Q: What does GGA-PBE give for a (100)-oriented film of Ba₂PdO₃ (≈10 Å thick, Ba → Sr substitution at the outermost Ba sites)?
A: The mean distance to the nearest neighbour is 2.202 Å, the height between the outermost atoms is 7.695 Å and the distance from a replaced site to the nearest atom of the rest of the film is 2.270 Å.

Task: estimate the DFT-LDA result for InGaP₆O₁₈ (space group P1) (remark: doubtful: it includes the strain energy of another functional's geometry).
Answer: energy of mixing from InP3O9 and GaP3O9 in the Cc structure 0.739 meV/atom